With DFT-r2SCAN, we obtain for Mg interstitial at a perfect basal screw dislocation in gallium(III) nitride (P63mc) (Burgers vector 1/3⟨11-20⟩, line along ⟨11-20⟩, core structure: shuffle set, in the middle of a six-membered ring, one defect per 12.7 Å of line) a nearest-neighbor distance of Mg in bulk, q = +2 of 2.03 Å and a q_Löwdin(Mg), bulk, defect charge +2 of 1.74 e.